Task: estimate the PBEsol result for Ga3BP4 (space group R3m) (uniaxial strain ∥ [0001]: +2%).
Answer: energy difference ΔE with respect to the unstrained lattice 4.417 meV/atom and uniaxial stress σ (positive in tension) 3.941 GPa

Q: What does PET-MAD-S 1.6 (machine-learned potential) give for Ag2Cu3Al2 (space group C2/m) (uniaxial strain ∥ [001]: -2%)?
A: The energy difference ΔE with respect to the unstrained lattice is 0.969 meV/atom and the uniaxial stress σ (positive in tension) is -1.089 GPa.

Task: estimate the LDA result for SrPdO3 (space group C2/m) (+2% biaxial strain in the (010) plane).
Answer: energy difference ΔE with respect to the unstrained lattice 7.492 meV/atom and average of the two in-plane principal stresses (tension taken as positive) 4.490 GPa

Q: What does r2SCAN give for ordered Sn0.5Si0.5O2 (space group I-4) ((001)-plane biaxial strain: +1.5%)?
A: The energy difference ΔE with respect to the unstrained lattice is 0.315 meV/atom and the average of the two in-plane principal stresses (tension taken as positive) is 0.400 GPa.

Q: What does PBEsol give for Ga4AlP3As2 (space group R3m) ((10-10)-plane biaxial strain: +3%)?
A: The energy difference ΔE with respect to the unstrained lattice is 18.57 meV/atom and the average of the two in-plane principal stresses (tension taken as positive) is 4.505 GPa.

Q: What does LDA give for SeTe2 (space group P1) ((001)-plane biaxial strain: -0.5%)?
A: The energy difference ΔE with respect to the unstrained lattice is 0.576 meV/atom and the average of the two in-plane principal stresses (tension taken as positive) is -0.651 GPa.

Q: What does r²SCAN+D4 give for Cs2AgAs (space group Cmcm) ((001)-plane biaxial strain: +4.5%)?
A: The energy difference ΔE with respect to the unstrained lattice is 13.68 meV/atom and the average of the two in-plane principal stresses (tension taken as positive) is 1.217 GPa.

Q: What does MACE-MPA-0 (machine-learned potential) give for NaAg4Br5 (space group I4/mmm) ((001)-plane biaxial strain: -0.8%)?
A: The energy difference ΔE with respect to the unstrained lattice is 0.492 meV/atom and the average of the two in-plane principal stresses (tension taken as positive) is -0.397 GPa.

Task: estimate the PET-OMAD-S (machine-learned potential) result for CdHfO3 (space group R-3) ((10-10)-plane biaxial strain: +1.6%).
Answer: energy difference ΔE with respect to the unstrained lattice 3.807 meV/atom and average of the two in-plane principal stresses (tension taken as positive) 2.919 GPa

Task: estimate the r2SCAN result for Ga2Te3 (space group I41md) ((001)-plane biaxial strain: +0.75%).
Answer: energy difference ΔE with respect to the unstrained lattice 0.746 meV/atom and average of the two in-plane principal stresses (tension taken as positive) 0.440 GPa

Task: estimate the PBEsol result for SiO2 (space group C2221) (uniaxial strain ∥ [001]: +4.5%).
Answer: energy difference ΔE with respect to the unstrained lattice 3.565 meV/atom and uniaxial stress σ (positive in tension) 2.548 GPa

Task: estimate the LDA result for beta-PbO2 (space group P42/mnm) (+1.5% biaxial strain in the (110) plane, other dimensions held).
Answer: energy difference ΔE with respect to the unstrained lattice 7.479 meV/atom and average of the two in-plane principal stresses (tension taken as positive) 5.779 GPa

Task: estimate the r²SCAN+D3(BJ) result for wurtzite BeO (uniaxial strain ∥ [1-100]: +2%).
Answer: energy difference ΔE with respect to the unstrained lattice 3.527 meV/atom and uniaxial stress σ (positive in tension) 8.304 GPa

Q: What does MS0 give for Mg3BN3 (space group P4/mmm) (+2.4% uniaxial strain along [001], other dimensions held)?
A: The energy difference ΔE with respect to the unstrained lattice is 4.897 meV/atom and the uniaxial stress σ (positive in tension) is 6.516 GPa.

Task: estimate the HSE06 result for TiPd2 (space group I4/mmm) (uniaxial strain ∥ [100]: +1%) (remark: doubtful).
Answer: energy difference ΔE with respect to the unstrained lattice -1.588 meV/atom

Task: estimate the SevenNet-0 (machine-learned potential) result for In6WO12 (space group R-3) (uniaxial strain ∥ [0001]: -1.2%).
Answer: energy difference ΔE with respect to the unstrained lattice 0.941 meV/atom and uniaxial stress σ (positive in tension) -1.963 GPa

Q: What does PBEsol give for rhombohedral Al4C3 (uniaxial strain ∥ [1-100]: -1.5%)?
A: The energy difference ΔE with respect to the unstrained lattice is 2.385 meV/atom and the uniaxial stress σ (positive in tension) is -4.314 GPa.

Q: What does r2SCAN give for BeZnSeTe (space group Pmm2) (uniaxial strain ∥ [001]: +1.5%)?
A: The energy difference ΔE with respect to the unstrained lattice is 1.041 meV/atom and the uniaxial stress σ (positive in tension) is 1.022 GPa.

Q: What does MS1 give for LiBiOSe (space group P4/nmm) (-1.5% biaxial strain in the (001) plane)?
A: The energy difference ΔE with respect to the unstrained lattice is 3.359 meV/atom and the average of the two in-plane principal stresses (tension taken as positive) is -2.580 GPa.

Q: What does BEEF-vdW give for Ag2HgSnS2Se2 (space group Fmm2) (-1.2% biaxial strain in the (001) plane)?
A: The energy difference ΔE with respect to the unstrained lattice is 0.941 meV/atom and the average of the two in-plane principal stresses (tension taken as positive) is -0.438 GPa.

Q: What does r2SCAN give for La4O4TeS (space group Cmmm) (under biaxial strain of +1.6% in the (100) plane, other dimensions fixed)?
A: The energy difference ΔE with respect to the unstrained lattice is 5.637 meV/atom and the average of the two in-plane principal stresses (tension taken as positive) is 2.564 GPa.

Q: What does LDA give for ZrSn2S4Se2 (space group Cm) ((010)-plane biaxial strain: +0.75%)?
A: The energy difference ΔE with respect to the unstrained lattice is 0.608 meV/atom and the average of the two in-plane principal stresses (tension taken as positive) is 0.548 GPa.

Task: estimate the r2SCAN result for AuInS2 (space group R-3m) (uniaxial strain ∥ [0001]: +1%).
Answer: energy difference ΔE with respect to the unstrained lattice 1.490 meV/atom and uniaxial stress σ (positive in tension) 2.003 GPa

Q: What does LDA give for ZnTe (space group F-43m) (uniaxial strain ∥ [111]: -1.6%)?
A: The energy difference ΔE with respect to the unstrained lattice is 1.623 meV/atom and the uniaxial stress σ (positive in tension) is -1.161 GPa.